DFT results

## BaMg5As4 (P-3m1)
r²SCAN results
formation energy per atom: -0.9 eV per atom

## CsLaNi3Hf2Te6 (#157)
r²SCAN results
formation energy per atom: -1.0 eV per atom

## W2MnCoB2 (#31)
r²SCAN results
formation energy per atom: -0.3 eV per atom

## Na4Li7CuP4 (P-43m)
r2SCAN+rVV10 results
formation energy per atom: -0.6 eV per atom

## SbI2 (#227)
r2SCAN+rVV10 results
formation energy per atom: 0.1 eV per atom

## Zr3Nb2Sn3 (#193)
r²SCAN results
formation energy per atom: -0.5 eV per atom

## YWN3 (#15)
r²SCAN results
formation energy per atom: -1.2 eV per atom

## La4Ga6O15 (Cm)
r²SCAN results
formation energy per atom: -2.8 eV per atom

## CoNi2Ga2Ge (#19)
r²SCAN results
formation energy per atom: -0.3 eV per atom

## Li2NiIn2O5 (C2/c)
r²SCAN results
formation energy per atom: -1.8 eV per atom

## KLaP2Se6 (#14)
r2SCAN+rVV10 results
formation energy per atom: -1.0 eV per atom

## Mo2Tc (#131)
r2SCAN+rVV10 results
formation energy per atom: 0.0 eV per atom

## LaB3O6 (#14)
r²SCAN results
formation energy per atom: -3.0 eV per atom

## Nb5TlPb2Te2 (#123)
rev-vdW-DF2 results
formation energy per atom: -0.1 eV per atom

## Ac3Sb2S2 (#199)
r²SCAN results
formation energy per atom: -1.8 eV per atom

## PbBi2Te4 (#166)
HSE06+D3 results
formation energy per atom: -0.3 eV per atom
lab value: formation enthalpy -168.5 kJ/mol (298 K)

## BaMg4SnBi2 (#166)
PBE0 results
formation energy per atom: -0.6 eV per atom

## Ni14O15 (#87)
r²SCAN results
formation energy per atom: -1.1 eV per atom

## TaGeAs (#12)
r²SCAN results
formation energy per atom: -0.3 eV per atom

## BaNi3P8 (#63)
r²SCAN results
formation energy per atom: -0.5 eV per atom

## HfTe5 (#59)
vdW-DF3-opt2 results
formation energy per atom: -0.4 eV per atom

## orpiment (As2S3) (P21/c)
r2SCAN+rVV10 results
formation energy per atom: -0.2 eV per atom
lab value: formation enthalpy -85.8 kJ/mol (α, orpiment, 298.15 K)

## Ca3GeCl3 (#221)
r2SCAN+rVV10 results
formation energy per atom: -1.9 eV per atom

## Nb3SiC (Cmcm)
r²SCAN results
formation energy per atom: -0.7 eV per atom

## YTa2C3 (P-3m1)
r²SCAN results
formation energy per atom: -0.7 eV per atom

## Nb3V3O8 (Pmn21)
r2SCAN+U results
formation energy per atom: -2.5 eV per atom

## AgBiTi2O6 (R3)
r²SCAN results
formation energy per atom: -2.3 eV per atom

## X1-Lu2SiO5
r²SCAN results
formation energy per atom: -3.6 eV per atom

## monoclinic CuO
HSE06 results
formation energy per atom: -0.7 eV per atom
lab value: formation enthalpy -0.8152 eV/atom (tenorite, 298 K)

## Ca3Ag4I10 (P-1)
r²SCAN results
formation energy per atom: -1.1 eV per atom

## BeCN2 (#122)
r2SCANh results
formation energy per atom: -0.5 eV per atom

## CoMn2O3 (#131)
r2SCAN+U results
formation energy per atom: -1.6 eV per atom